DFT results

At the HSE06 on r2SCAN+rVV10 geometries level, polar o-ZrO2 with 6.25% of the cations replaced by Nd and 1.56% of the O sites left vacant as compensation ((111) film under +2% biaxial strain, one quasirandom Zr30Nd2O63 supercell, lowest of the unconstrained polarization-reversal paths found, 32 f.u. reversed) (remark: the saddle is unconfirmed; 4f levels left out) shows a theoretical band gap (at the transition state) of 4.88 eV.
According to r2SCAN, the antipolar Pbca phase of HfO2 with 3.12% of the cations replaced by La, another 3.12% by Y and 1.56% of the O atoms removed for charge compensation (fully relaxed Hf30LaYO63 supercell, one special quasi-random structure) (remark: not checked against measurements) has a theoretical band gap (counting any defect levels) of 4.24 eV.
According to HSE06 on r2SCAN+rVV10 geometries, zinc blende AlN with Ca on 4.17% of the cation sites and Sn on 4.17% of the cation sites (stress-free, one quasi-random Al44Ca2Sn2N48 cell) (remark: this method missed its lab check) has a theoretical band gap (counting any defect levels) of 3.23 eV.
At the HSE06 on r2SCAN+rVV10 geometries level, layered hexagonal phase of AlN containing magnesium at 16.7% and zirconium at 16.7% of the cation sites, constrained to stay flat (epitaxially strained to the (0001) plane of the wurtzite phase at -2% biaxial strain, single Al32Mg8Zr8N48 SQS) (remark: this method missed its lab check) shows a theoretical band gap (counting any defect levels) of 1.79 eV.
At the r2SCAN+rVV10 level, antipolar orthorhombic (Pbca) Hf0.5Zr0.5O2 with Y on 9.38% of the cation sites and V on 9.38% of the cation sites (stress-free, one quasi-random Hf13Zr13Y3V3O64 cell) (remark: not checked against measurements) shows a theoretical band gap (counting any defect levels) of 1.92 eV.
At the PBEsol level, zinc blende AlN with Sr on 8.33% of the cation sites and Hf on 8.33% of the cation sites (stress-free, one quasi-random Al40Sr4Hf4N48 cell) (remark: the same calculation in HSE06 missed its lab check) shows a theoretical band gap (counting any defect levels) of 1.93 eV.
According to HSE06 on r2SCAN+rVV10 geometries, Pca2₁ HfO2 with 3.12% Sc on cation sites and 1.56% H on anion sites (fully relaxed, one Hf31ScO63H SQS, uniform switching through the tetragonal P4_2/nmc structure) has a theoretical band gap (at the transition state) of 6.11 eV.
At the HSE06 on r2SCAN+rVV10 geometries level, Pca2₁ ZrO2 with Mg on 3.12% and Nb on 6.25% of the cation sites (fully relaxed Zr29Nb2MgO64 supercell, one special quasi-random structure) (remark: not checked against measurements) shows a theoretical band gap (counting any defect levels) of 4.64 eV.